DFT (r2SCAN) run on MnNi7 (Fm-3m, No. 225), at 16 GPa finished: volume = 10 Å³/atom
PET-OMat-S (machine-learned potential) run on Na2ZnSnCl6 (R3, No. 146) finished: volume = 26 Å³/atom
Stillinger-Weber (force field) run on Zn6SSe2Te3 (Aem2) finished: volume = 25 Å³/atom
DFT (r2SCAN) run on HfTa3C2 (C2/m, No. 12) finished: volume = 14 Å³/atom
DFT (PBEsol) run on NaHCl2 (Pnnm, No. 58) finished: volume = 21 Å³/atom
PBEsol+D3(BJ) run on SbGaO2Se (P4mm, No. 99), +1.5% biaxial strain in the (001) plane finished: volume = 16 Å³/atom
CHGNet 0.3.0 (machine-learned potential) run on VCr2GaO6 (R3, No. 146) (remark: not the ground state) finished: volume = 10 Å³/atom
DFT (PBEsol) run on SrPd2SnP (I4mm), -2.4% biaxial strain in the (001) plane finished: volume = 20 Å³/atom